Simulation summary

potassium gold bromide K2AuBr4 [P4/mmm] | PET-OMAD-S (machine-learned potential) | shear modulus (Hill average): 7.97 GPa | Young's modulus (Hill average): 19.75 GPa | elastic constant C11: 28.51 GPa | elastic constant C12: 8.48 GPa | elastic constant C13: 4.49 GPa | elastic constant C33: 22.89 GPa
barium scandium copper selenide BaScCuSe3 [P21/m] | DFT-PBEsol | shear modulus (Hill average): 30.32 GPa | Young's modulus (Hill average): 76.22 GPa | Poisson's ratio (Hill average): 0.257 | longitudinal speed of sound in a polycrystal: 4.085 km/s | transverse speed of sound in a polycrystal: 2.337 km/s
MgBePb2P4 [I-4] | PET-OMat-S (machine-learned potential) | shear modulus (Hill average): 29.26 GPa | Young's modulus (Hill average): 74.83 GPa | elastic constant C11: 78.89 GPa | elastic constant C12: 43.83 GPa | elastic constant C13: 43.47 GPa | elastic constant C33: 88.56 GPa
MnFe5Ni [R3m] | MACE-MPA-0 (machine-learned potential) | shear modulus (Hill average): 50.89 GPa | Young's modulus (Hill average): 133.1 GPa | elastic constant C11: 224.3 GPa | elastic constant C12: 70.72 GPa | elastic constant C13: 41.44 GPa | elastic constant C33: 281.6 GPa
magnesium cadmium tin oxide Mg3CdSn2O8 [Pm] | DFT-PBEsol | shear modulus (Hill average): 68.37 GPa | Young's modulus (Hill average): 173.3 GPa | highest zone-centre vibration of the computed cell: 663.4 cm⁻¹ | energy of mixing from Cd2SnO4 and Mg2SnO4 in the Pbam structure: 18.85 meV/atom | Poisson's ratio (Hill average): 0.267 | longitudinal speed of sound in a polycrystal: 6.189 km/s
barium strontium sulfide Ba3Sr5S8 [Amm2] | MACE-MPA-0 (machine-learned potential) | shear modulus (Hill average): 23.38 GPa | Young's modulus (Hill average): 59.45 GPa | highest zone-centre vibration of the computed cell: 260.1 cm⁻¹ | energy of mixing from BaS and SrS in the P63/mmc structure: 25.81 meV/atom | Poisson's ratio (Hill average): 0.272 | longitudinal speed of sound in a polycrystal: 4.418 km/s
lanthanum titanium nickel germanide LaTiNi2Ge2 [P-3m1] | SevenNet-l3i5 (machine-learned potential) | shear modulus (Hill average): 35.05 GPa | Young's modulus (Hill average): 95.48 GPa | elastic constant C11: 178.9 GPa | elastic constant C12: 92.41 GPa | elastic constant C13: 84.55 GPa | elastic constant C33: 160.6 GPa
intermetallic HfNbMn2 [Fm-3m] | SevenNet-0 (machine-learned potential) | shear modulus (Hill average): 17.19 GPa | Young's modulus (Hill average): 50.05 GPa | elastic constant C11: 289.3 GPa | elastic constant C12: 140.3 GPa | elastic constant C44: 2.05 GPa | Poisson's ratio (Hill average): 0.456